First-principles data

[v2-sregTM] GdZnAsO [P4/nmm, no. 129]: calculated bandgap energy = 1.00 eV
[HSE06] Sc2Ge2O7 [C2/m, no. 12], P = 9 GPa: CBM effective mass = 0.53 m₀
[r2SCAN+D3(BJ)] C4N4O4Sn [P21/c, no. 14]: calculated density = 2.533 g/cc, mean distance to the closest neighbouring atom = 1.243 angstrom, unit-cell edge length a = 11.24 angstrom, lattice parameter b = 7.286 angstrom, length of lattice vector c = 9.217 angstrom, cell angle beta (conventional cell) = 94.85 deg
[GGA-PBEsol] HfNiGe2 [Pmn21, no. 31], under biaxial strain of +3% in the (100) plane: calculated bandgap energy = 0.00 eV
[LDA] Ir2CoZn [C2/m, no. 12], magnetic moments in a 120° spiral: total magnetic moment per atom = 0.00 μB per atom
[vdW-DF3-opt2] PtN2O2 [R-3m, no. 166]: V/N = 13.6 Å^3/atom
[MACE-MPA-0 (machine-learned potential)] Sc2CuO4 [I4/mmm, no. 139]: bulk modulus = 144 GPa
[GGA-PBEsol] PdIn2F5 [P4/mmm], +2% biaxial strain in the (001) plane (remark: doubtful: the k-mesh, or the interpolation on it, may be too coarse): reflectivity at 589 nm = 5.674 %, refractive index at a wavelength of 589 nm = 1.609, optical extinction coefficient at a wavelength of 589 nm = 0.128